DFT results

Pb3Zr2SnO9 (Cm) by DFT-PBEsol => formation enthalpy -2.20 eV/atom
tetragonal Al1 Cu4 Sc5 (P4/mmm, #123) by hybrid DFT (HSE06) (remark: doubtful: it includes the strain energy of another functional's geometry) => formation enthalpy -0.33 eV/atom
monoclinic Au1 Pd3 Ti8 V4 (Cm, #8) by hybrid DFT (HSE06) (remark: doubtful: it includes the strain energy of another functional's geometry) => formation enthalpy -0.30 eV/atom
cubic spinel Zn2GeO4 (Fd-3m) by vdW-DF-C09 => formation enthalpy -1.69 eV/atom